Calculated properties

Be$_{2}$SiCN$_{4}$ (I$\bar{4}$)
functional: SG4
cell volume per atom: 7.2 Å^3/atom

MgZnSiO4 (Cm), Ga substituting for Si (site 1 of 2), 1 in 4
functional: r2SCANh
computed largest spacing between adjacent energy levels near the Fermi level: 2.033 eV
computed HOMO-LUMO energy gap ΔE$_{HL}$: 1.224 eV
total magnetization of the cell: 1 μ_B
maximum site-projected spin moment: 0.715 μ_B

V$_{2}$Mo, (110)-oriented film, about 11 Å thick, with germanium in place of the outermost vanadium
functional: HSE12s
work function: 4.25 eV

CuGaSTe (Cc), (010) surface, d$_{slab}$ = 12.0 Å
functional: BEEF-vdW
EA: 4.13 eV

plutonium selenide (Pm$\bar{3}$m)
functional: HSE06
maximum site-projected spin moment: 5.382 μ_B

K2NiF4-type Ba$_{2}$ZrO$_{4}$, Ag at the Zr position (AgZr), substituted fraction x = 1/5
functional: PBEsol
substitution energy E$_{sub}$: 11.09 eV

HfTi$_{2}$N$_{3}$ (P4/nmm), O at the N position (ON) (next to 6 Ti), substituted fraction x = 1/24
functional: r2SCAN
lattice parameter a: 3.082 Å
c lattice constant: 13.05 Å
doped-site bond distance d$_{avg}$, averaged over the 6 nearest neighbours: 2.251 Å
atomic volume change ΔΩ/Ω$_{0}$: 0.188 %

Ni$_{2}$CuSn$_{4}$ (R$\bar{3}$m)
functional: PET-OMat-S (machine-learned potential)
Hill-averaged shear modulus G$_{H}$: 38.17 GPa
polycrystalline Young's modulus (Hill): 99.80 GPa
single-crystal elastic constant C11: 130.4 GPa
single-crystal elastic constant C12: 66.34 GPa
single-crystal elastic constant C13: 59.41 GPa
single-crystal elastic constant C33: 145.9 GPa